DFT results

r2SCAN+rVV10 gives PtSb (10-10) on a WC (10-11) substrate an interface separation energy of 2.06 J/m2, a closest atomic contact across the interface of 2.33 Å and a contact potential across the interface of 0.401 eV.